When PH* on the Mo/N-terminated β-Mo2N(001) surface is calculated with rev-vdW-DF2 (remark: this method missed its lab check; the program warned about an electronic state), the formation energy (against PH3(g) and H2(g)) is -2.44 eV.
When F_i defect in amorphous In-Ga-Zn oxide, cation ratio In:Ga:Zn = 2:3:1 (at a site where it rests at charge -1 as a fluoride ion, with F bonded to In at 2.21 Å, In at 2.23 Å, In at 2.44 Å, In at 2.46 Å, Fermi level at the conduction band minimum, against ½F2) is calculated with DFT (r2SCAN) (remark: a learned potential made the glass; not checked against measurements; one site in one model), the formation energy (charge -1) is -3.06 eV.
When cyclo[CCCH(O)CCHCH] adsorbed on Mo(111) is calculated with optB88-vdW//rev-vdW-DF2 (remark: the same calculation in rev-vdW-DF2 missed its lab check), the formation energy (against H2O(g), CH4(g) and H2(g)) is 6.24 eV.
We ran DFT (r2SCAN) on Cl_i defect in amorphous In-Ga-Zn oxide, cation ratio In:Ga:Zn = 1:1:2 (at a site where it rests at charge -1 as a chloride ion, with Cl bonded to In at 2.59 Å, Zn at 2.71 Å, In at 2.90 Å, Fermi level at the conduction band minimum, against ½Cl2) (remark: a learned potential made the glass; not checked against measurements; one site in one model) and found that its formation energy (charge -1) is -1.39 eV.
When SiI on δ-Ni2Si(100), Ni-terminated, in the b < a < c axis setting is calculated with r²SCAN+rVV10//rev-vdW-DF2 (remark: the same calculation in rev-vdW-DF2 missed its lab check; a bond is so stretched that an adsorbate may be little more than its pieces), the formation energy (against SiH4(g), HI(g) and H2(g)) is -2.23 eV.
We ran r²SCAN+rVV10//rev-vdW-DF2 on adsorbed SiHN(C(CH3)(NCH3))(CH3) on the (10-15) surface of ruthenium (remark: the same calculation in rev-vdW-DF2 missed its lab check; some starts fell apart, so it may be short-lived) and found that its formation energy (against CH4(g), NH3(g), SiH4(g) and H2(g)) is 0.20 eV.
We ran r²SCAN+rVV10//rev-vdW-DF2 on Zn(hfac) adsorbed on Rh(111) (hfac: hexafluoroacetylacetonate) (remark: the same calculation in rev-vdW-DF2 missed its lab check; the slab's lower magnetic state isn't used) and found that its formation energy (against Zn(s), H2O(g), CH4(g), HF(g) and H2(g)) is 7.84 eV.
We ran optB88-vdW//rev-vdW-DF2 on Cu(P(CH3)3)Cp adsorbed on Al-terminated θ-CuAl2(001) (remark: the same calculation in rev-vdW-DF2 missed its lab check) and found that its formation energy (against Cu(P(CH3)3)Cp(g)) is -1.93 eV and its formation energy (against Cu(s), CH4(g), PH3(g) and H2(g)) is 5.76 eV.
When SiH2Cl on Co/Si-terminated CoSi(100) is calculated with optB88-vdW//rev-vdW-DF2 (remark: the same calculation in rev-vdW-DF2 missed its lab check), the formation energy (against SiH4(g), HCl(g) and H2(g)) is -2.12 eV.
We ran hybrid DFT (HSE06) on an O vacancy near the interface of amorphous SiO2 on amorphous InGaZnO4 (model 2) (1.7 Å into the amorphous SiO2 from interface 1, at a site bonded to 2 Si, Fermi level at the VBM of amorphous InGaZnO4, against O2 molecules) (remark: one site in one model; not checked against measurements) and found that its formation energy (charge 0) is 5.75 eV.
When interstitial O near the interface of Si4O5N2 on Si(001) (0.5 Å into the Si from interface 2, bonded to 2 Si at charge 0, Fermi level at the VBM of Si, against O2 molecules) is calculated with DFT (r2SCAN) (remark: one site in one model; not checked against measurements), the formation energy (charge 0) is -4.45 eV.
When hydrogen interstitial in a-InGaZnO4 (mean over sites, EF = Ec, versus ½H2) is calculated with HISS (remark: a learned potential made the glass; not checked against measurements), the formation energy (charge +1) is -0.37 eV and the formation energy (charge -1, counting only the hydride at -1) is 0.75 eV.
When CNCNC adsorbed on Ni(111) is calculated with r²SCAN+rVV10//rev-vdW-DF2 (remark: the same calculation in rev-vdW-DF2 missed its lab check), the formation energy (against CH4(g), NH3(g) and H2(g)) is 7.60 eV.
We ran rev-vdW-DF2 on Ti(N(CH3)2)2(NH2) adsorbed on N/Ti-terminated TiN(100) (remark: this method missed its lab check) and found that its formation energy (against Ti(s), CH4(g), NH3(g) and H2(g)) is 0.35 eV.
When interstitial H near the interface of amorphous HfO2 on amorphous SiO2 (5.5 Å into the amorphous HfO2 from interface 2, bonded to 1 O at charge +2, bonded to 3 Hf at charge -1, Fermi level at the VBM of amorphous HfO2, against H2 molecules) is calculated with DFT (r2SCAN) (remark: one site in one model; the H stays a proton, with its electrons on the stack's own atoms; not checked against measurements), the formation energy (charge 0) is 2.36 eV.
We ran rev-vdW-DF2 on CH3C(N)NC(CH)O adsorbed on Cu(111) (remark: this method missed its lab check) and found that its formation energy (against CH4(g), H2O(g), NH3(g) and H2(g)) is 6.97 eV.
When F_i defect in amorphous In-Ga-Zn oxide, cation ratio In:Ga:Zn = 5:1:6 (fluoride site in the -1 state, F–cation distances 2.07 Å (Zn), 2.11 Å (Zn), 2.20 Å (In), EF at the CB edge, w.r.t. ½F2) is calculated with DFT (r2SCAN) (remark: a learned potential made the glass; not checked against measurements; one site in one model), the formation energy (charge -1) is -3.14 eV.
We ran rev-vdW-DF2 on SiHCH3 adsorbed on Si-terminated IrSi(011) (axes b < a < c) (remark: this method missed its lab check) and found that its formation energy (against CH4(g), SiH4(g) and H2(g)) is -1.24 eV.
We ran optB88-vdW//rev-vdW-DF2 on cyclo[CCHCHCHCH] adsorbed on Si-terminated C54-TiSi2(111) precovered with 8.8 Si per nm² (slab area 1.36 × 10⁻¹⁴ cm² per cell) (remark: the same calculation in rev-vdW-DF2 missed its lab check on clean surfaces) and found that its formation energy (against CH4(g) and H2(g)) is 5.82 eV.
We ran rev-vdW-DF2 on CH3N(CH)CH2CH2N(CH2)CH3 on Al/Co-terminated CoAl(110) (remark: this method missed its lab check; some starts fell apart, so it may be short-lived) and found that its formation energy (against CH4(g), NH3(g) and H2(g)) is 5.47 eV.
When Ru(CH3NC(CH3)NCH2)(Me-amd)(CO)2 adsorbed on Al-terminated RuAl(100) (Me-amd: N,N'-dimethylacetamidinate) is calculated with rev-vdW-DF2 (remark: this method missed its lab check; some starts fell apart, so it may be short-lived), the formation energy (against Ru(s), CH4(g), NH3(g), H2O(g) and H2(g)) is 9.26 eV.
When surface-bound SiIN(CH3)2 on silicon-terminated Mo3Si(110) is calculated with rev-vdW-DF2 (remark: this method missed its lab check), the formation energy (against CH4(g), NH3(g), SiH4(g), HI(g) and H2(g)) is -0.90 eV.
When O-vacancy defect near the interface between SiO2 and Si(110) (2.6 Å into the amorphous SiO2 from interface 2, site bonded to 2 Si, EF at the VBM of Si, vs. O2 molecules) is calculated with hybrid DFT (HSE06) (remark: one site in one model; probably a metastable form; not checked against measurements), the formation energy (charge +2) is 5.89 eV and the formation energy (charge +1) is 6.68 eV.
We ran HISS on O_i defect in amorphous In-Ga-Zn oxide, cation ratio In:Ga:Zn = 4:2:3 (at a site where it rests at charge 0 as a peroxide ion, with O bonded to Ga at 1.89 Å, Zn at 2.09 Å, and O bonded to Ga at 2.05 Å, Zn at 2.25 Å, In at 2.40 Å, Fermi level at the conduction band minimum, against ½O2) (remark: a learned potential made the glass; not checked against measurements, and a related check on crystals missed; one site in one model) and found that its formation energy (charge 0) is 0.82 eV and its formation energy (charge -2) is -1.29 eV.